Calculated properties

4H-SiC (P63mc), Tc on Si's site, 4H polytype, charge 0, spin 1/2, on the quasi-cubic site of Si, about C1 symmetry, nucleus: C with 3 Si at 1.87 to 1.88 Å and 1 Tc at 2.04 Å, 2.04 Å from the atom with the most spin / HSE06 / ¹³C hyperfine tensor eigenvalue with the smallest absolute value -10.9 MHz / ¹³C hyperfine tensor eigenvalue with the second-largest absolute value -15.6 MHz / ¹³C hyperfine principal value Azz (largest in magnitude) -16.5 MHz / core spin-polarisation contribution to the ¹³C Fermi contact term 0.56 MHz
diamond (C), substitutional Pd, charge +1, spin 1/2, about C3v symmetry, nucleus: C with 4 C at 1.52 to 1.54 Å, 3.64 Å from the atom with the most spin, mean of 3 alike / HSE06 / ¹³C hyperfine tensor eigenvalue with the smallest absolute value 7.25 MHz / ¹³C hyperfine tensor eigenvalue with the second-largest absolute value 7.36 MHz / ¹³C hyperfine principal value Azz (largest in magnitude) 11.6 MHz / core spin-polarisation contribution to the ¹³C Fermi contact term -1.10 MHz